## CdPt5As (P4/mmm)
PET-OMat-S (machine-learned potential) results
remark: without LO-TO splitting
highest-frequency Γ mode without LO–TO splitting: 220 cm^-1

## cubic Ba2LaFeO6 (#225), on the lattice of Ba2ScFeO6
hybrid DFT (HSE06) results
remark: without LO-TO splitting
highest-frequency Γ mode without LO–TO splitting: 878 cm^-1

## B3 beryllium monosulfide, +2% uniaxial strain along [110], other dimensions held
HSE12s results
theoretical smallest valence-to-conduction band gap at the same k-point: 6.689 eV

## orthorhombic ordered AlAs0.25Sb0.75 (#38)
DFT (PBEsol) results
average volume per atom: 27.5 A^3/atom